Simulation summary

transition-state theory on HSE06-D3(BJ)//r2SCAN+rVV10 with a ωB97M-V cluster correction run on α-cristobalite SiO2(101) with 4.9 single silanols per nm², reaction O-Si(SiCl3)Cl2* + OH → O-Si(SiCl3)Cl(OH)* + Cl (ligand's substitution by a radical; following O-H* + Si2Cl6 → O-Si(SiCl3)Cl2* + HCl; the grafted Si is bonded to one O of the surface; SiCl3 = trichlorosilyl), 1.63 nm² cell (remark: not checked against measurements; a barrierless path may exist) finished: log10 of the rate of crossing the barrier in s⁻¹ (from the gas at 1 Torr, per free site, 100 °C) = 2.5, log10 of the rate of crossing the barrier in s⁻¹ (from the gas at 1 Torr, per free site, 200 °C) = 2.6, log10 of the rate of crossing the barrier in s⁻¹ (from the gas at 1 Torr, per free site, 300 °C) = 2.6, log10 of the rate of crossing the barrier in s⁻¹ (from the gas at 1 Torr, per free site, 400 °C) = 2.7